Computed values

the reaction CH3CH2CH2CH2* → CH3CH2CHCH2* + H* on Ir(100) / r2SCAN+rVV10//rev-vdW-DF2 (remark: the same calculation in rev-vdW-DF2 missed its lab check) / transition-state energy relative to the adsorbed reactant: 0.19 eV
reaction Rh(C2H4)2(acac)* → Rh(CH3C(O)CHC(CH2)O)(C2H4)2* + H* on Rh(111) precovered with 10.2 O per nm², 1.57 nm² cell, acac: acetylacetonate / r2SCAN+rVV10//rev-vdW-DF2 (remark: the same calculation in rev-vdW-DF2 missed its lab check on clean surfaces' barriers; the energy of spin polarization is rev-vdW-DF2's; includes a transfer of charge that depends on the cell, and is probably overstated; the slab's lower magnetic state isn't used) / transition-state energy relative to the adsorbed reactant: 1.06 eV
reaction Mo((CH3)3CN)2(N(CH3)2)2* → Mo((CH3)3CN)2(N(CH3)2)* + N(CH3)2* on Mo(321) precovered with 1.8 (CH3)3CN per nm², 1.67 nm² surface supercell / RPBE//rev-vdW-DF2 (remark: it may split as it lands; the reactant is unbound in this method, so this means little) / transition-state energy relative to the adsorbed reactant: 1.81 eV
the reaction Al(N(CH3)2)3* → Al(N(CH3)2)2* + N(CH3)2* on Al/Ni-terminated NiAl(110) precovered with 2.4 acac per nm², 1.64 nm² cell, acac: acetylacetonate / rev-vdW-DF2 (remark: this method missed its lab check on clean surfaces' barriers) / transition-state energy relative to the adsorbed reactant: 0.87 eV / transition-state energy relative to the gas-phase reactant: 0.30 eV / ΔΔE_TS (covered − clean, each vs. gas phase): 2.18 eV
reaction Ru(CH3NC(CH3)NCH2)* → Ru* + CH3NC(CH3)NCH2* on Al/Ru-terminated RuAl(110) / optB88-vdW//rev-vdW-DF2 (remark: the same calculation in rev-vdW-DF2 missed its lab check; the saddle has no imaginary mode on a rigid slab) / transition-state energy relative to the adsorbed reactant: 0.75 eV
reaction Hf(CH3O)(MeCp)2(CH3)* → Hf(MeCp)2(CH3)* + CH3O* on Si-terminated HfSi(210) (axes b < c < a) / r2SCAN+rVV10//rev-vdW-DF2 (remark: the same calculation in rev-vdW-DF2 missed its lab check; DFT didn't follow the whole path) / transition-state energy relative to the adsorbed reactant: 0.38 eV / transition-state energy relative to the gas-phase reactant: -1.70 eV
reaction H2* → 2 H* on Si-terminated NiSi2(111) precovered with 7.8 Cl per nm², 1.15 nm² surface supercell / rev-vdW-DF2 (remark: this method missed its lab check on clean surfaces' barriers; a stray imaginary mode, so a lower structure may lie near; DFT didn't follow the whole path) / transition-state energy relative to the adsorbed reactant: 1.12 eV / Ea of the reverse step, with the products adsorbed apart as the reference: 0.80 eV / transition-state energy relative to the gas-phase reactant: 1.08 eV
SiH4(ads) → SiH3(ads) + H(ads) on Mo3Si(110) (Si termination, Cl precoverage 8.9 nm⁻²), 1.35 nm² surface supercell / optB88-vdW//rev-vdW-DF2 (remark: the same calculation in rev-vdW-DF2 missed its lab check on clean surfaces' barriers; the layer rearranges into a higher form than its reference, and a lower one may exist) / transition-state energy relative to the adsorbed reactant: 1.36 eV / Ea of the reverse step, with the products adsorbed apart as the reference: 0.60 eV / transition-state energy relative to the gas-phase reactant: 1.16 eV
the reaction CoH(PF3)4* → Co(PF3)4* + H* on Co/Si-terminated CoSi(100) precovered with 2.6 PF3 per nm², 1.56 nm² cell / RPBE//rev-vdW-DF2 (remark: the reactant is unbound in this method, so this means little) / transition-state energy relative to the adsorbed reactant: 1.08 eV
the reaction Ru(Me-amd)2(CO)2* → Ru(CH3NC(CH3)NCH2)(Me-amd)(CO)2* + H* on Ru(10-15) precovered with 5.9 O per nm², 1.69 nm² cell, Me-amd: N,N'-dimethylacetamidinate / r2SCAN+rVV10//rev-vdW-DF2 (remark: the same calculation in rev-vdW-DF2 missed its lab check on clean surfaces' barriers; the layer rearranges into a higher form than its reference, and a lower one may exist; the search may have missed a lower arrangement of the layer) / transition-state energy relative to the adsorbed reactant: 1.29 eV / transition-state energy relative to the gas-phase reactant: -3.41 eV
*CoH(PF3)4 decomposition to *CoH(PF3)3 + *PF3 over the Si-terminated (111) facet of CoSi2 already covered by 8.1 H adatoms per nm², 1.49 nm² surface supercell / RPBE//rev-vdW-DF2 (remark: the layer has a lower arrangement that the search missed; only an estimate, as no saddle converged; the reactant is unbound in this method, so this means little) / transition-state energy relative to the adsorbed reactant: 2.36 eV
dissociation of adsorbed SiF2 into adsorbed SiF and F on Si/Ti-terminated C54 TiSi2(131) (a < b < c setting) / RPBE//rev-vdW-DF2 / transition-state energy relative to the adsorbed reactant: 0.04 eV / transition-state energy relative to the gas-phase reactant: -1.93 eV
RhCl(CO)2* → RhCl(CO)* + CO* on the (110) face of RhAl, Al/Rh-terminated, with 4.0 C2H5 nm⁻² preadsorbed, 1.01 nm² surface supercell / rev-vdW-DF2 (remark: this method missed its lab check on clean surfaces' barriers) / transition-state energy relative to the adsorbed reactant: 0.23 eV / transition-state energy relative to the gas-phase reactant: -2.81 eV / ΔΔE_TS (covered − clean, each vs. gas phase): 0.34 eV
the reaction SiH2Cl2* → SiH2Cl* + Cl* on Si-terminated TaSi2(10-12) precovered with 17.7 Ta per nm², 1.53 nm² cell / RPBE//rev-vdW-DF2 (remark: the surface itself rearranges; an adsorbed state may be short-lived; it may split as it lands; the layer has a lower arrangement that the search missed; further bonds break past the saddle) / transition-state energy relative to the adsorbed reactant: 0.02 eV
AlI4* dissociating to AlI3* + I* on Al/Cu-terminated η2-CuAl(001) (b < c < a) / r2SCAN+rVV10//rev-vdW-DF2 (remark: the same calculation in rev-vdW-DF2 missed its lab check) / transition-state energy relative to the adsorbed reactant: 0.03 eV
the reaction SiH3N(CH3)2* → SiH2N(CH3)2* + H* on Si/Ti-terminated Ti5Si3(0001) / r2SCAN+rVV10//rev-vdW-DF2 (remark: the same calculation in rev-vdW-DF2 missed its lab check; run without spin, with rev-vdW-DF2's change with spin added; the program warned about an electronic state; it probably has a faster way to split) / transition-state energy relative to the adsorbed reactant: 0.37 eV / transition-state energy relative to the gas-phase reactant: -2.86 eV